{"compound": "hydroxylated α-Al2O3(0001), with 15.3 bridging OH per nm²", "system": "band of the rock of CH2 bonded to C and Ru (mixed with the twist of CH2 bonded to C and Ru; rock of CH3 bonded to C; the highest in wavenumber of 3 such; one mode per cell) at the reacting site after the step Ru(dmbd)(CO)3 → Ru(dmbd)(CO)2* + CO (dmbd = 2,3-dimethylbutadiene), 1.4 nm² cell", "method": "r2SCAN+rVV10", "remark": "the product may have lower forms", "proportion of the band due to the named motion [%]": 24}
{"compound": "(0001)-oriented β-Si3N4 with 6.0 NH2 and 6.0 NH surface species per nm²", "system": "band of the twist of NH2 bonded to Hf and Si (mixed with the wag of NH2 bonded to Hf and Si; the higher in wavenumber of 2 such; one mode per cell) at the reacting site after the step N-HfCl2(NH2)* + NH3 → N-HfCl(NH2)2* + HCl (earlier: HfCl4 binds at N-H and loses Cl as HCl, then NH3 replaces the grafted group's Cl with NH2, releasing HCl), cell area 1.5 nm²", "method": "r2SCAN+rVV10", "remark": "the product may have lower forms", "proportion of the band due to the named motion [%]": 48}
{"compound": "α-cristobalite SiO2(101) with 4.9 single silanols per nm²", "system": "band of the bend of OH bonded to Si (mixed with the Si-O stretch of OH bonded to Si; the higher in wavenumber of 2 such; one mode per cell) at the reacting site after the step O-SiMe3* + ZrCl4 → O-ZrCl3* + SiMe3Cl (earlier: SiMe3(NMe2) binds at O-H and loses NMe2 as HNMe2), 1.6 nm² cell", "method": "r2SCAN+rVV10", "remark": "the product may have lower forms", "proportion of the band due to the named motion [%]": 50}
{"compound": "bare Mo(110)", "system": "band of the skeletal bend at N bonded to two C and two Mo (mixed with the rock of CH3 bonded to N; symmetric Mo-N stretch of N bonded to two C and two Mo; one mode per cell) at the reacting site before the step NMe2* → MeN=CH2* + H* (earlier: NMe2 is adsorbed alone), 1.1 nm² cell", "method": "r2SCAN+rVV10", "proportion of the band due to the named motion [%]": 49}
{"compound": "pristine Ru(0001)", "system": "band of the umbrella of CH3 bonded to N (mixed with the antisymmetric deformation of CH3 bonded to N; 10 modes per cell) at the reacting site after the step Ta(NMe2)5 → Ta(NMe2)4* + NMe2*, cell area 1.0 nm²", "method": "r2SCAN+rVV10", "remark": "the product may have lower forms", "proportion of the band due to the named motion [%]": 70}
{"compound": "hydroxylated m-HfO2(-111) (2.3 terminal OH and 2.3 μ-OH per nm²)", "system": "band of the bend of OH bonded to two Hf (mixed with the symmetric Hf-O stretch of OH bonded to two Hf; antisymmetric Hf-O stretch of O bonded to four Hf; the 7th highest in wavenumber of 7 such; one mode per cell) at the reacting site before the step O-H* + O-Hf(OH)3* → (O)2Hf(OH)2* + H2O (earlier: HfCl4 binds at O-H and loses Cl as HCl, then H2O replaces the grafted group's Cl with OH, releasing HCl (three times)), cell area 1.3 nm²", "method": "r2SCAN+rVV10", "remark": "less sure, as it couples to atoms that were held", "proportion of the band due to the named motion [%]": 29}
{"compound": "otherwise clean Si(111)-2×2 with adatoms", "system": "band of the bend of SiH bonded to four Si (mixed with the bend of GeH bonded to three Si; 2 modes per cell) at the reacting site before the step H* + H* → H2(g) (at an adatom and the nearest rest atom (Si-H and Ge-H)), cell area 1.5 nm²", "method": "r2SCAN+rVV10", "proportion of the band due to the named motion [%]": 77}
{"compound": "amorphous InGaZnO4 slab bearing 6.9 OH per square nanometer of surface", "system": "band of the rock of CH3 bonded to Si (mixed with the antisymmetric Si-C stretch of CH3 bonded to Si; the 3rd highest in wavenumber of 3 such; one mode per cell) at the reacting site before the step O-H* + O-SiMe2(NMe2)* → (O)2SiMe2* + HNMe2 (earlier: SiMe2(NMe2)2 binds at O-H and loses NMe2 as HNMe2), cell area 1.2 nm²", "method": "r2SCAN+rVV10", "remark": "one small patch, and a learned potential made the glass", "proportion of the band due to the named motion [%]": 54}